{"formula": "FeCo2Ga", "sg": "Fm-3m", "case": "Pt substituting for Ga, 1 in 8", "xc": "PBEsol", "substitutional energy [eV]": 1.15}
{"formula": "CV₂", "sg": "No. 164", "case": "Cd atom occupying a vanadium lattice site (Cd_V), 1 in 18", "xc": "r2SCAN+SOC", "remark": "doubtful: it includes the strain energy of another functional's geometry", "substitutional energy [eV]": 3.72}
{"formula": "BaCo₂N₂", "sg": "No. 140", "case": "O atom occupying a N lattice site (O_N), 1 in 12", "xc": "WC", "remark": "doubtful: it includes the strain energy of another functional's geometry", "substitutional energy [eV]": -0.89}
{"formula": "Ga₂In₂SSe₃", "sg": "No. 156", "case": "Mn atom occupying an In lattice site (Mn_In) (next to 1 In and 3 S), 1 in 8", "xc": "LDA", "remark": "doubtful: it includes the strain energy of another functional's geometry", "substitutional energy [eV]": 1.52}
{"formula": "ZrNb3C2N2", "sg": "P4/mmm", "case": "Pb substituting for Zr, 1 in 4", "xc": "PBEsol", "substitutional energy [eV]": 7.93}
{"formula": "Ge₄Ta₃Zr₂", "sg": "No. 14", "case": "Sc atom occupying a Ta lattice site (Sc_Ta) (14-fold site), 1 in 12", "xc": "SOGGA", "remark": "doubtful: it includes the strain energy of another functional's geometry", "substitutional energy [eV]": -0.71}
{"formula": "Ga4N2AsSb", "sg": "P-4m2", "case": "P substituting for Sb, 1 in 4", "xc": "PBEsol", "remark": "doubtful", "substitutional energy [eV]": -0.96}
{"formula": "ordered Cd₀.₅Zn₀.₅O", "sg": "No. 3", "case": "In atom occupying a Cd lattice site (In_Cd) (site 2 of 2), 1 in 6", "xc": "r²SCAN", "substitutional energy [eV]": -0.65}
{"formula": "strontium tin oxide (Sr₂SnO₄)", "sg": "P4₂/ncm, tetragonal", "case": "Re dopant on a Sn site, sublattice concentration 1/4", "xc": "MACE-MPA-0 (machine-learned potential)", "substitutional energy [eV]": 1.32}
{"formula": "ordered Ba₀.₅Ca₀.₅Te₂", "sg": "No. 125", "case": "Na atom occupying a Ca lattice site (Na_Ca), 1 in 8", "xc": "PET-OMat-S+D3(BJ) (machine-learned potential)", "substitutional energy [eV]": 1.89}
{"formula": "Sc₂Te₃", "sg": "No. 2", "case": "Hf atom occupying a Sc lattice site (Hf_Sc) (site 2 of 5), 1 in 16", "xc": "r2SCAN+SOC", "remark": "doubtful: it includes the strain energy of another functional's geometry", "substitutional energy [eV]": 1.43}
{"formula": "AlAsGa₂P₂", "sg": "No. 156", "case": "Sn atom occupying a P lattice site (Sn_P) (site 3 of 4), 1 in 12", "xc": "PBEsol", "substitutional energy [eV]": 1.90}